* PdTeSe [P3m1, trigonal], neutral antisite Te on the Pd sublattice, 27-atom supercell, referenced to the pure elements: r²SCAN (remark: doubtful: it includes the strain energy of another functional's geometry) E_f 1.92 eV
* intermetallic PdAu2Ag [P2/m, monoclinic], Mg substituting for Au (next to 2 Ag, 6 Au and 4 Pd), doped with 25% magnesium: PBEsol electronic DOS in a window of about ±0.4 eV centered on the Fermi energy 0.272 states/eV per atom
* Pb4SnSe5 (lead tin selenide) [I4/mmm, tetragonal], (100) face, film thickness 4.4 Å: r²SCAN ionisation energy 4.89 eV
* orthorhombic NaTaO3 (001) [Pnma, orthorhombic], film thickness 10.9 Å: r²SCAN EA 3.21 eV
* HgZnS2 (mercury zinc sulfide) [P3m1, trigonal]: SevenNet-0 (machine-learned potential) formation energy -0.43 eV/atom
* Tl2BiSbSe4 [C2/m, monoclinic]: PBEsol bulk modulus K 44 GPa
* Ga3AlPAs3 [Cm], (010) surface, 4.0 Å film: HSE06@PBE ionisation energy 5.84 eV
* In3Al3SbP2As3 (10-10) [P31m, trigonal], film thickness 18.6 Å: PBEsol ionisation energy 4.94 eV